First-principles data

an O vacancy with added 2 H near the interface of amorphous Al2O3 on SnO(001) (2.7 Å into the SnO from interface 1) was studied in HSE06+D3(BJ) (remark: one site in one model; one charge is only metastable; the passivant doesn't stay bonded at the defect; includes a wider rearrangement of the stack; this method missed its lab check), where its transition level above valence band of SnO (+4/+3) equals -0.02 eV, its transition level above valence band of SnO (+3/+2) equals 0.28 eV, its transition level above valence band of SnO (+2/+1) equals 0.84 eV and its transition level above valence band of SnO (+1/0) equals 1.02 eV.